Simulation summary

LaAg(SeO4)2 (P-1, #2) by r2SCAN shifted to the HSE06 gap => refractive index n (λ → ∞) 1.80, high-frequency dielectric constant 3.25, n at 589 nm 1.83, long-wavelength Δn 0.050, optical birefringence at 589 nm 0.052, Abbe value 46
Zn2SiO5 (Imm2) by r2SCAN shifted to the HSE06 gap => refractive index for 589 nm light polarised parallel to the a-axis 1.68, RI at 589 nm (along b) 1.61, n_c(589 nm) 1.62
CsFePO4·6H2O (Imm2, #44) by r2SCAN+U => local magnetic moment on Fe 3.51 μ_B
La5Ru2Ir (I4/mcm, #140), 99Ru Mössbauer spectrum by DFT-r2SCAN => Ru Mössbauer isomer shift with respect to ruthenium metal 0.16 mm/s, quadrupole coupling eQV_zz at the Ru site -0.57 mm/s, V_zz at the Ru nucleus -7.31 ×10²¹ V/m², electric field gradient asymmetry η at the ruthenium nucleus 0.23
LuMnF7 (P21/m, #11) by r2SCAN+U => net magnetization 0.00 μB per atom
UI2Br2 (C2/c, #15) by r2SCAN+rVV10 => average Bader volume of U 21.1 Å^3, average Bader volume of I 51.4 Å^3, average Bader volume of Br 38.5 Å^3
NaTlO (Pmmn, #59) by r2SCAN+rVV10 => electron effective mass m* 0.64 m_e
Sc3O3(AsO4) (R3m, #160) by DFT-r2SCAN => valence-band separation E_v1 − E_v2 0.00 eV
MnNi2Ga2 (P-3m1, #164) by DFT-r2SCAN => number of electrons in occupied 3d states per Mn atom 5.6, normalized first moment of the occupied Mn 3d projected density of states about E_F -2.88 eV, number of electrons in occupied 3d states per Ni atom 8.9, normalized first moment of the occupied Ni 3d projected density of states about E_F -2.10 eV, number of electrons in occupied 4s states per Ga atom 1.2, normalized first moment of the occupied Ga 4s projected density of states about E_F -6.95 eV
LaPt3Ge (P4mm, #99) by DFT-r2SCAN => magnitude of C_Q(Ge) 19.9 MHz, highest ν_NQR(Ge) 3.32 MHz
CuMg14NiO16 (P4/mmm, #123) by r2SCAN+U shifted to the HSE06 gap => E_onset (direct absorption, α = 1/μm) 3.10 eV, theoretical onset energy in excess of the band gap E_g 0.08 eV, E_onset (direct absorption, α = 10/μm) 3.10 eV, coefficient of direct absorption for 589 nm light 0.00 per μm, ideal solar cell efficiency for a 0.5 μm thick absorber with direct absorption only 1.9 %
La2GaTe (Cmcm, #63) by r2SCAN+rVV10 => density of states at the Fermi energy including spin-orbit interaction 0.34 per eV per atom